First-principles data

Formula, System, Theory, Remark, Reactive adsorption energy relative to the gas-phase molecule (negative = exothermic) [eV]
"SiCl4 on unpassivated, bare Al(111)", "coverage 0.91 per nm², reacted: split into SiCl3 (on Al) and Cl (on Al), 1 Si-Cl bond opened", rev-vdW-DF2, the same calculation in r2SCAN+rVV10 missed its lab check; other products may be lower, -1.24